We ran PBEsol+DMFT on a neutral Co-site vacancy (V<sub>Co</sub>) in shandite Co<sub>3</sub>Sn<sub>2</sub>Se<sub>2</sub> in R-3m, no. 166 (periodic cell with 28 atoms) and found that its largest screened d-shell local moment in the paramagnetic phase is 0.500 μ_B and its maximum instantaneous local moment of a d shell is 1.469 μ_B.

We ran DFT (r2SCAN) on ZrAl<sub>8</sub>B<sub>18</sub> in C2/c, no. 15 (middle impurity pair) and found that its DOS near E<sub>F</sub> (about ±0.4 eV) is 0.130 states/eV per atom and its binding energy E<sub>b</sub> of the defect pair (negative for attraction) is 0.219 eV.

We ran HSEsol on VMoPt<sub>4</sub>Si<sub>6</sub> in Pm, no. 6 and found that its DOS near E<sub>F</sub> (about ±0.4 eV) is 0.164 states/eV per atom.

We ran vdW-DF-cx on a neutral S-on-Se antisite (site 1 of 3) in TaW3S5Se3 in Cm (24-atom cell, from the pure elements) (remark: doubtful: it includes the strain energy of another functional's geometry) and found that its formation energy is -0.84 eV.

When CaLa<sub>2</sub>Ni<sub>2</sub> (100) in Cmmm, no. 65 (film thickness 8.3 Å) is calculated with DFT-LDA (remark: doubtful: it includes the strain energy of another functional's geometry), the surface energy γ is 0.85 J m⁻².

We ran DFT (PBEsol) on the (100) surface of InBi3Te4 in I4/mmm (16.0 Å film) and found that its theoretical energy band gap is 0.00 eV.

We ran EAM (force field) on Ta<sub>5</sub>Mo (110) in P4/mmm, no. 123 (film thickness 6.9 Å) and found that its surface energy γ is 2.02 J m⁻².

When the (101) surface of La5Ga4Al in P4/mmm (10.9 Å film) is calculated with vdW-DF2, the work function φ is 3.49 eV.